{"compound": "NaIrBi", "space_group": "P4/nmm", "method": "r2SCAN meta-GGA", "calculated electronic band gap [eV]": 0.00}
{"compound": "YSeI", "space_group": "Pmmn", "method": "HSE06 hybrid DFT", "calculated electronic band gap [eV]": 3.06}
{"compound": "Zr2Ge", "space_group": "P-62m", "method": "HSE06 hybrid DFT", "calculated electronic band gap [eV]": 0.00}
{"compound": "K2BrCl", "space_group": "R-3m", "method": "HSE06 hybrid DFT", "calculated electronic band gap [eV]": 5.77}
{"compound": "zinc metasilicate ilmenite", "method": "HSE06 hybrid DFT", "calculated electronic band gap [eV]": 5.96}
{"compound": "Pm2SeO6", "space_group": "P21/c", "method": "HSE06 hybrid DFT", "remark": "4f levels left out", "calculated electronic band gap [eV]": 4.83}
{"compound": "CaLa2S4", "space_group": "I-42d", "method": "HSE06 hybrid DFT", "calculated electronic band gap [eV]": 3.05, "lab value": "CaLa2S4 (Th3P4 type, I-43d): band gap = 2.7 eV (powder)"}
{"compound": "scandium carbodiimide (Sc2(CN2)3)", "space_group": "R-3c", "method": "r2SCAN+rVV10", "calculated electronic band gap [eV]": 3.67}
{"compound": "CdSiN2", "space_group": "Pmc2_1", "method": "HSE06 hybrid DFT", "calculated electronic band gap [eV]": 2.41}
{"compound": "double perovskite Sr2LaBiO6", "method": "DD-r2SCANH with spin-orbit coupling", "calculated electronic band gap [eV]": 4.43}
{"compound": "Bi3SbTe6", "space_group": "P2_1/m", "method": "HSE06 hybrid DFT", "calculated electronic band gap [eV]": 0.94}
{"compound": "titanium disulfide (TiS2)", "space_group": "P-3m1", "method": "evGW0", "calculated electronic band gap [eV]": 0.95, "lab value": "band gap = 0.2 eV (approximate, degenerate semiconductor)"}
{"compound": "BaSn3O4", "space_group": "P-3m1", "method": "G0W0 with spin-orbit coupling", "calculated electronic band gap [eV]": 2.65}
{"compound": "NbBO4", "space_group": "I41/amd", "method": "HSE06 hybrid DFT", "calculated electronic band gap [eV]": 4.30}
{"compound": "TlAlSiO4", "space_group": "P2_1/c", "method": "HSE06 hybrid DFT", "calculated electronic band gap [eV]": 4.77}
{"compound": "CaNi4O8", "space_group": "R-3m", "method": "r2SCAN meta-GGA", "calculated electronic band gap [eV]": 0.31}
{"compound": "Sc2SnSe4", "space_group": "Fd-3m", "method": "HSE06 hybrid DFT", "calculated electronic band gap [eV]": 1.17}
{"compound": "MgCdZn2Te4", "space_group": "I-4", "method": "HSE06 hybrid DFT", "calculated electronic band gap [eV]": 2.25}
{"compound": "RbBaPS4", "space_group": "Pnma", "method": "HSE06 hybrid DFT", "calculated electronic band gap [eV]": 3.54}
{"compound": "tetradymite (Bi14Te13S8)", "method": "r2SCAN+D4", "calculated electronic band gap [eV]": 0.71}
{"compound": "calcium orthotellurate (Ca3TeO6)", "space_group": "P2_1/c", "method": "HSE06 hybrid DFT", "calculated electronic band gap [eV]": 5.54}
{"compound": "Ba3IrN3", "space_group": "P6_3/m", "method": "r2SCAN meta-GGA", "calculated electronic band gap [eV]": 0.00}
{"compound": "Cu2ZnSnTe2Se2", "space_group": "P1", "method": "HSE06 hybrid DFT", "calculated electronic band gap [eV]": 0.73}
{"compound": "CuSiAsTe", "space_group": "R3m", "system": "spin-restricted", "method": "HSE06+D3", "calculated electronic band gap [eV]": 0.00}